With PBEsol, we obtain for WPtAg (P4/nmm) ((001) plane strained biaxially by +2.4%) a lowest optical phonon frequency at Γ (imaginary shown as negative) of 29.10 1/cm.
Calculations on Sb2GaN2As (P3m1) (on the lattice of In2GaN2As) with PET-OMat-S (machine-learned potential) yield a lowest optical phonon frequency at Γ (imaginary shown as negative) of 29.54 1/cm.
Calculations on rhombohedral molybdenum(IV) sulfide (+1% [1-100] uniaxial strain) with rVV10 yield a lowest optical phonon frequency at Γ (imaginary shown as negative) of 267.9 1/cm.
With SevenNet-0 (machine-learned potential), we obtain for Al4N2PSb (Pm) a lowest optical phonon frequency at Γ (imaginary shown as negative) of 81.42 1/cm.
With PET-OMAD-S (machine-learned potential), we obtain for Ti2W3 (R-3m) a lowest optical phonon frequency at Γ (imaginary shown as negative) of 138.7 1/cm.
With MACE-MPA-0 (machine-learned potential), we obtain for Zr3V2NbN6 (P3m1) a lowest optical phonon frequency at Γ (imaginary shown as negative) of 77.67 1/cm.
Calculations on Ni2In3 (P-3m1) (+2% biaxial strain in the (11-20) plane, other dimensions held) with PBEsol yield a lowest optical phonon frequency at Γ (imaginary shown as negative) of 101.9 1/cm.
With PBEsol, we obtain for Co2NiCu3Sn6 (R-3) (at p = 16 GPa) a lowest optical phonon frequency at Γ (imaginary shown as negative) of 81.02 1/cm.
With SevenNet-0 (machine-learned potential), we obtain for L12 CrPd3 (remark: not the ground state) a lowest optical phonon frequency at Γ (imaginary shown as negative) of 97.35 1/cm.
With r2SCAN, we obtain for Ag2CuSiTe4 (I-42m) (+3% uniaxial strain along [001]) a lowest optical phonon frequency at Γ (imaginary shown as negative) of 47.16 1/cm.
Calculations on CsK2Br3 (I4/mmm) with PBEsol yield a lowest optical phonon frequency at Γ (imaginary shown as negative) of 25.41 1/cm, a mean electronic dielectric constant ε∞ of 2.621, a directionally averaged long-wavelength refractive index of 1.619 and a birefringence Δn (ne − no) of -0.002.
Calculations on TiCo2Pt (P4/mmm) (-2.25% biaxial strain in the (001) plane, other dimensions held) with EAM (force field) (remark: doubtful: it relaxed to a cell whose proportions differ from the given one's by over 8%) yield a lowest optical phonon frequency at Γ (imaginary shown as negative) of 148.0 1/cm.
With r2SCAN, we obtain for Sr2Ru4Si3Ge (Amm2) (at p = 5 GPa) a lowest optical phonon frequency at Γ (imaginary shown as negative) of 125.8 1/cm.
Calculations on SrPdAl3 (I4mm) (+1.12% shear deformation between [001] and [110]) with r2SCAN yield a lowest optical phonon frequency at Γ (imaginary shown as negative) of 105.9 1/cm.
With PET-OMat-S (machine-learned potential), we obtain for TiCuAl2 (P4mm) a lowest optical phonon frequency at Γ (imaginary shown as negative) of 147.6 1/cm.
Calculations on 3R-tantalum(IV) sulfide (R3m) (-2% [0001] uniaxial strain) with rVV10 yield a lowest optical phonon frequency at Γ (imaginary shown as negative) of 217.0 1/cm.
Calculations on GdFe2Si2 (I4/mmm) with r2SCAN (remark: doubtful) yield a lowest optical phonon frequency at Γ (imaginary shown as negative) of 142.3 1/cm.
Calculations on SrPd2SiSb (I4mm) with PBEsol yield a lowest optical phonon frequency at Γ (imaginary shown as negative) of 43.56 1/cm.
Calculations on NbVW (P3m1) with PBEsol yield a lowest optical phonon frequency at Γ (imaginary shown as negative) of 164.9 1/cm, a basal-plane resistivity due to electron-phonon scattering at 300 K of 13.77 uOhm cm, a ρph(300 K) along c of 13.37 uOhm cm, an e-ph coupling constant of 0.633 and an electron mean free path λ (300 K) of 5.126 nm.
Calculations on MgHf3N (Pm-3m) with SevenNet-0 (machine-learned potential) yield a lowest optical phonon frequency at Γ (imaginary shown as negative) of 81.62 1/cm.
Calculations on CdHg2Zn2Se5 (R3m) ((0001) plane strained biaxially by +3.6%) with Stillinger-Weber (force field) yield a lowest optical phonon frequency at Γ (imaginary shown as negative) of 28.67 1/cm.
Calculations on Hg2Zn3S5 (R3m) (-1% uniaxial strain along [11-20]) with r2SCAN yield a lowest optical phonon frequency at Γ (imaginary shown as negative) of 21.62 1/cm.
With PET-OMat-S (machine-learned potential), we obtain for ZrTiAg (I4mm) (-2% [100] uniaxial strain) a lowest optical phonon frequency at Γ (imaginary shown as negative) of 113.2 1/cm.
With PBEsol, we obtain for Cu2GaBS4 (I-4) (+1.5% [100] uniaxial strain) a lowest optical phonon frequency at Γ (imaginary shown as negative) of 86.11 1/cm.